{"compound": "melilite-type Sm2Be2GeO7", "system": "at 300 K", "method": "r2SCAN", "cubic anharmonic force as a percentage of the harmonic force at classical thermal displacements": 15, "percentage contribution of four-phonon processes to the scattering of heat-carrying phonons": 4, "Wigner coherence term as a percentage of total κL": 6}
{"compound": "Sr3Ge2O7", "space_group": "I4/mmm", "system": "at 300 K", "method": "r2SCAN", "cubic anharmonic force as a percentage of the harmonic force at classical thermal displacements": 14, "percentage contribution of four-phonon processes to the scattering of heat-carrying phonons": 6, "Wigner coherence term as a percentage of total κL": 7}
{"compound": "double perovskite Y2NiMnO6", "system": "at 300 K", "method": "r²SCAN+U", "cubic anharmonic force as a percentage of the harmonic force at classical thermal displacements": 14, "percentage contribution of four-phonon processes to the scattering of heat-carrying phonons": 5, "Wigner coherence term as a percentage of total κL": 6}
{"compound": "Cr", "space_group": "Im-3m", "system": "at 300 K", "method": "r2SCAN", "cubic anharmonic force as a percentage of the harmonic force at classical thermal displacements": 8, "percentage contribution of four-phonon processes to the scattering of heat-carrying phonons": 10, "Wigner coherence term as a percentage of total κL": 0.00}
{"compound": "BaMgSi", "space_group": "Pnma, No. 62", "system": "at 600 K", "method": "r2SCAN", "cubic anharmonic force as a percentage of the harmonic force at classical thermal displacements": 26, "percentage contribution of four-phonon processes to the scattering of heat-carrying phonons": 15, "Wigner coherence term as a percentage of total κL": 14}
{"compound": "ordered Hg0.5Zn0.5Te", "space_group": "R3m, No. 160", "system": "at 300 K", "method": "r²SCAN+rVV10", "cubic anharmonic force as a percentage of the harmonic force at classical thermal displacements": 24, "percentage contribution of four-phonon processes to the scattering of heat-carrying phonons": 33, "Wigner coherence term as a percentage of total κL": 5}
{"compound": "La3AlS6", "space_group": "Cmc21, No. 36", "system": "at 300 K", "method": "r²SCAN+rVV10", "cubic anharmonic force as a percentage of the harmonic force at classical thermal displacements": 18, "percentage contribution of four-phonon processes to the scattering of heat-carrying phonons": 4, "Wigner coherence term as a percentage of total κL": 5}
{"compound": "Ba3Sc2H2O5", "space_group": "I4/mmm, No. 139", "system": "at 600 K", "method": "r2SCAN", "cubic anharmonic force as a percentage of the harmonic force at classical thermal displacements": 20, "percentage contribution of four-phonon processes to the scattering of heat-carrying phonons": 17, "Wigner coherence term as a percentage of total κL": 15}
{"compound": "InSbSe4", "space_group": "P2/m, No. 10", "system": "at 300 K", "method": "r²SCAN+rVV10", "cubic anharmonic force as a percentage of the harmonic force at classical thermal displacements": 18, "percentage contribution of four-phonon processes to the scattering of heat-carrying phonons": 6, "Wigner coherence term as a percentage of total κL": 2}
{"compound": "γ-Zn3(PO4)2", "space_group": "P21/c, No. 14", "system": "at 300 K", "method": "r2SCAN", "cubic anharmonic force as a percentage of the harmonic force at classical thermal displacements": 13, "percentage contribution of four-phonon processes to the scattering of heat-carrying phonons": 20, "Wigner coherence term as a percentage of total κL": 33}
{"compound": "3R-MoS2", "system": "at 600 K", "method": "r²SCAN+rVV10", "cubic anharmonic force as a percentage of the harmonic force at classical thermal displacements": 16, "percentage contribution of four-phonon processes to the scattering of heat-carrying phonons": 4, "Wigner coherence term as a percentage of total κL": 0.00}
{"compound": "ZnB4O7", "space_group": "Cmcm, No. 63", "system": "at 600 K", "method": "r2SCAN", "cubic anharmonic force as a percentage of the harmonic force at classical thermal displacements": 14, "percentage contribution of four-phonon processes to the scattering of heat-carrying phonons": 7, "Wigner coherence term as a percentage of total κL": 11}
{"compound": "Na6CoS4", "space_group": "P63mc, No. 186", "system": "at 300 K", "method": "r2SCAN", "cubic anharmonic force as a percentage of the harmonic force at classical thermal displacements": 25, "percentage contribution of four-phonon processes to the scattering of heat-carrying phonons": 11, "Wigner coherence term as a percentage of total κL": 23}
{"compound": "RbYbO2", "space_group": "R-3m, No. 166", "system": "at 600 K", "method": "r2SCAN", "cubic anharmonic force as a percentage of the harmonic force at classical thermal displacements": 25, "percentage contribution of four-phonon processes to the scattering of heat-carrying phonons": 22, "Wigner coherence term as a percentage of total κL": 5}
{"compound": "MnGe2Te4", "space_group": "R-3m, No. 166", "system": "at 300 K", "method": "r²SCAN+rVV10", "cubic anharmonic force as a percentage of the harmonic force at classical thermal displacements": 23, "percentage contribution of four-phonon processes to the scattering of heat-carrying phonons": 17, "Wigner coherence term as a percentage of total κL": 2}
{"compound": "Cu2CdSiS4", "space_group": "I-42m, No. 121", "system": "at 600 K", "method": "r2SCAN", "cubic anharmonic force as a percentage of the harmonic force at classical thermal displacements": 28, "percentage contribution of four-phonon processes to the scattering of heat-carrying phonons": 27, "Wigner coherence term as a percentage of total κL": 11}
{"compound": "ordered MgGeAs1.5P0.5", "space_group": "C2, No. 5", "system": "at 600 K", "method": "r2SCAN", "cubic anharmonic force as a percentage of the harmonic force at classical thermal displacements": 25, "percentage contribution of four-phonon processes to the scattering of heat-carrying phonons": 14, "Wigner coherence term as a percentage of total κL": 2}
{"compound": "α-Mg2GeO4", "system": "at 300 K", "method": "r2SCAN", "cubic anharmonic force as a percentage of the harmonic force at classical thermal displacements": 15, "percentage contribution of four-phonon processes to the scattering of heat-carrying phonons": 6, "Wigner coherence term as a percentage of total κL": 5}
{"compound": "MgMn2SnO6", "space_group": "R3", "system": "at 300 K", "method": "r²SCAN+U", "cubic anharmonic force as a percentage of the harmonic force at classical thermal displacements": 15, "percentage contribution of four-phonon processes to the scattering of heat-carrying phonons": 4, "Wigner coherence term as a percentage of total κL": 3}
{"compound": "TlBiTe2", "space_group": "R-3m, No. 166", "system": "at 300 K", "method": "r²SCAN+rVV10", "cubic anharmonic force as a percentage of the harmonic force at classical thermal displacements": 26, "percentage contribution of four-phonon processes to the scattering of heat-carrying phonons": 16, "Wigner coherence term as a percentage of total κL": 11}
{"compound": "ZnBeSe2", "space_group": "Pmn21, No. 31", "system": "at 300 K", "method": "r2SCAN", "cubic anharmonic force as a percentage of the harmonic force at classical thermal displacements": 18, "percentage contribution of four-phonon processes to the scattering of heat-carrying phonons": 8, "Wigner coherence term as a percentage of total κL": 0.00}
{"compound": "TlAgZnF6", "space_group": "P-31c, No. 163", "system": "at 300 K", "method": "r2SCAN", "cubic anharmonic force as a percentage of the harmonic force at classical thermal displacements": 26, "percentage contribution of four-phonon processes to the scattering of heat-carrying phonons": 21, "Wigner coherence term as a percentage of total κL": 38}
{"compound": "orthorhombic YF3", "space_group": "Pnma, No. 62", "system": "at 300 K", "method": "r2SCAN", "cubic anharmonic force as a percentage of the harmonic force at classical thermal displacements": 15, "percentage contribution of four-phonon processes to the scattering of heat-carrying phonons": 6, "Wigner coherence term as a percentage of total κL": 12}
{"compound": "DyZnPO", "space_group": "R-3m, No. 166", "system": "at 300 K", "method": "r2SCAN", "cubic anharmonic force as a percentage of the harmonic force at classical thermal displacements": 18, "percentage contribution of four-phonon processes to the scattering of heat-carrying phonons": 7, "Wigner coherence term as a percentage of total κL": 2}
{"compound": "ordered LiTa0.125Nb0.875O3", "space_group": "R3, No. 146", "system": "at 300 K", "method": "r2SCAN", "cubic anharmonic force as a percentage of the harmonic force at classical thermal displacements": 15, "percentage contribution of four-phonon processes to the scattering of heat-carrying phonons": 6}
{"compound": "EuZnSbF", "space_group": "P4/nmm, No. 129", "system": "at 300 K", "method": "r2SCAN", "cubic anharmonic force as a percentage of the harmonic force at classical thermal displacements": 24, "percentage contribution of four-phonon processes to the scattering of heat-carrying phonons": 11, "Wigner coherence term as a percentage of total κL": 4}
{"compound": "NdPdBi", "space_group": "F-43m", "system": "at 300 K", "method": "r²SCAN+rVV10", "cubic anharmonic force as a percentage of the harmonic force at classical thermal displacements": 16, "percentage contribution of four-phonon processes to the scattering of heat-carrying phonons": 9, "Wigner coherence term as a percentage of total κL": 1}
{"compound": "pyrochlore Nd2Zr2O7", "system": "at 300 K", "method": "r2SCAN", "cubic anharmonic force as a percentage of the harmonic force at classical thermal displacements": 14, "percentage contribution of four-phonon processes to the scattering of heat-carrying phonons": 14, "Wigner coherence term as a percentage of total κL": 33}
{"compound": "TiFeRuSn", "space_group": "F-43m, No. 216", "system": "at 600 K", "method": "r2SCAN", "cubic anharmonic force as a percentage of the harmonic force at classical thermal displacements": 18, "percentage contribution of four-phonon processes to the scattering of heat-carrying phonons": 8, "Wigner coherence term as a percentage of total κL": 2}
{"compound": "K2Si4O9", "space_group": "P63/m", "system": "at 300 K", "method": "r2SCAN", "cubic anharmonic force as a percentage of the harmonic force at classical thermal displacements": 13, "percentage contribution of four-phonon processes to the scattering of heat-carrying phonons": 12, "Wigner coherence term as a percentage of total κL": 14}
{"compound": "LaBO3", "space_group": "Pnma, No. 62", "system": "at 600 K", "method": "r2SCAN", "cubic anharmonic force as a percentage of the harmonic force at classical thermal displacements": 19, "percentage contribution of four-phonon processes to the scattering of heat-carrying phonons": 13, "Wigner coherence term as a percentage of total κL": 19}
{"compound": "Cu3VTe2Se2", "space_group": "Cmm2, No. 35", "system": "at 300 K", "method": "r2SCAN", "cubic anharmonic force as a percentage of the harmonic force at classical thermal displacements": 20, "percentage contribution of four-phonon processes to the scattering of heat-carrying phonons": 10, "Wigner coherence term as a percentage of total κL": 1}